Calculated properties

Zn<sub>3</sub>Mg<sub>3</sub>SiO<sub>8</sub> in C2/m, monoclinic by DFT (PBEsol) -> shear modulus (Hill average) 85.00 GPa, Young's modulus (Hill average) 216.8 GPa, Poisson's ratio (Hill average) 0.276, longitudinal speed of sound in a polycrystal 7.565 km/s, transverse speed of sound in a polycrystal 4.211 km/s